Calculated properties

When the reaction O-H* + HfCl4 → O-HfCl3* + HCl at a full inhibitor layer of aniline (bound by aniline → C6H6N* + H*; 1.4 per nm²) on dried a-SiO2 substrate with strained Si exposed at the surface and free OH at 1.4 groups/nm² (simulation cell cross-section 1.45 nm²) is calculated with r2SCAN+rVV10 (remark: one patch of a glass that a learned potential made; the slab has a lower form), the Bader charge of the reacting O atom at the transition state is -1.50 e, the Bader charge of the reacting H atom at the transition state is 0.47 e, the Bader charge of the reacting Hf atom at the transition state is 2.54 e and the Bader charge of the reacting Cl atom at the transition state is -0.50 e.

When an In atom (with a share of the trapped electrons; neighbours O at 2.17, 2.24, 2.39 and 2.42 Å; nearest metal In at 3.04 Å; 3.83 Å from the defect) at interstitial H (charge -1; as a hydroxyl; nearest metals Ga at 2.4 Å, In at 2.6 Å, In at 2.7 Å, In at 2.8 Å and In at 3.2 Å) in amorphous In-Ga-Zn oxide (In:Ga:Zn = 4:1:1) is calculated with HSE06 on r2SCAN geometries (remark: such values missed their lab check, which had only other elements; a learned potential made the glass; metals trap two of the electrons, and in HSE06 such forms are almost never as stable as charge +1; includes a lasting rearrangement of the glass; the sign means little, as η is near 1), the quadrupole coupling C_Q of ¹¹⁵In is 236 MHz and the field-gradient asymmetry η is 0.92.